1. trigonal HgS2SeZn2 [No. 156]: HSEsol calculated lowest direct bandgap 0.434 eV
2. Na2Cu4S3 [C2/m]: r2SCAN+rVV10 (remark: doubtful: the gap is so narrow that the bands may be crossed or inverted) calculated lowest direct bandgap 0.106 eV
3. rhombohedral AlIn2GaO6 (aluminum indium gallium oxide) [No. 146]: PBEsol calculated lowest direct bandgap 1.916 eV
4. barium monoferrite (BaFe2S4), -2% uniaxial strain along [100]: LDA calculated lowest direct bandgap 0.536 eV
5. trigonal SSeZn2 [No. 156], +1% uniaxial strain along [0001]: PW91 calculated lowest direct bandgap 1.366 eV
6. hexagonal La2O9Si3 [No. 176]: HSE06@PBE calculated lowest direct bandgap 7.051 eV
7. tetragonal MgSn3O4 (magnesium tin oxide) [No. 99]: r²SCAN calculated lowest direct bandgap 2.071 eV
8. tetragonal SrCaZr2O6 (strontium calcium zirconium oxide) [No. 123]: r2SCANh calculated lowest direct bandgap 5.094 eV